Calculated properties

## Ru on a Si site at the Σ5 (310)[001] symmetric tilt grain boundary of CaF2-type NiSi2, Si substitutional site, 1.2 Å off the boundary plane, 1 solute/0.92 nm²
r2SCAN results
remark: not checked against measurements
impurity segregation energy with respect to a substitutional lattice site in bulk NiSi2 (negative if bound): 0.06 eV

## Al_Ni at the NiSi2(111) (Si-terminated)/TiN(111) (N-terminated) coincidence interface, solute occupying the most open Ni site, one per 0.88 nm², surface cells matched 7:12, rotated by 10.9°, TiN strained -2.8% and -2.8%
r2SCAN results
remark: not checked against measurements; an idealized interface, with no sites tried inside the TiN
impurity segregation energy with respect to a substitutional lattice site in bulk NiSi2 (negative if bound): -1.82 eV